{"compound": "scandium tellurate", "space_group": "P321", "method": "DD-RSH-CAM with spin-orbit coupling", "theoretical excess of the least direct gap over the band gap by DD-RSH-CAM [eV]": 0.10}
{"compound": "hexagonal C(0001) on cubic Rb₂Te(111)", "method": "r2SCAN+rVV10 with HSE06 band edges", "remark": "this method failed a lab check: a barrier's change between two metals on one substrate", "electron barrier [eV]": 2.25, "hole barrier [eV]": 0.271}
{"compound": "BeSb₂Si", "space_group": "I-42d", "system": "partner: MgO(001), face: (1 0 2)", "method": "r2SCAN+rVV10", "work of adhesion to MgO(001) by r2SCAN+rVV10 [J/m²]": 0.28, "wetting ratio with MgO(001) by r2SCAN+rVV10": 0.14, "energy of the interface with MgO(001) by r2SCAN+rVV10 [J/m²]": 1.97}
{"compound": "Hf-ended SrHfO₃(101)–NiAl(110) interface", "method": "r2SCAN+rVV10 with HSE06 band edges", "electron barrier [eV]": 2.69}
{"compound": "hexagonal NbSe₂(0001)/rhombohedral Ga₂O₃(0001) stack", "method": "r2SCAN+rVV10", "remark": "this method failed a lab check: work of separation", "work of separation [J/m²]": 0.507}
{"compound": "orthorhombic ScAlN₂(010) [wurtzite (10-10)]/ferroelectric orthorhombic HfO₂(100) heterojunction", "method": "r2SCAN+rVV10 with HSE06 band edges", "valence offset (film less substrate) [eV]": 2.05, "conduction offset (film less substrate) [eV]": 0.215}
{"compound": "I-42d CdGeAs2(101) on Fm-3m PbSe(100)", "method": "r2SCAN+rVV10 with HSE06 band edges", "valence offset (film less substrate) [eV]": -0.172, "conduction offset (film less substrate) [eV]": -0.0291}
{"compound": "MoNCl₃ bilayer", "method": "r2SCAN+rVV10", "work of separation [J/m²]": 0.158, "shear stiffness [GPa/nm]": 7.93, "gap between the layers' outermost nuclei [Å]": 0.734}
{"compound": "PbWO₄(001)–In(101) interface", "method": "r2SCAN+rVV10 with HSE06 band edges", "electron barrier [eV]": 0.914}
{"compound": "fcc Cu(110) on orthorhombic P₂O₅(100)", "method": "r2SCAN+rVV10 with HSE06 band edges", "remark": "this method failed a lab check: a barrier's change between two metals on one substrate", "electron barrier [eV]": 0.615, "hole barrier [eV]": 6.99}
{"compound": "I-42d CdGeAs2(101) on Fm-3m Xe(110)", "method": "r2SCAN+rVV10 with HSE06 band edges", "valence offset (film less substrate) [eV]": 3.34, "conduction offset (film less substrate) [eV]": -3.18}
{"compound": "AlP0.25Sb0.75/GaAs0.5Sb0.5 on InP(110)", "method": "HSE06+SOC", "electron barrier from the first layer into the second [eV]": -0.177, "hole barrier from the first layer into the second [eV]": -0.213, "theoretical first layer's gap [eV]": 1.12, "theoretical second layer's gap [eV]": 0.726}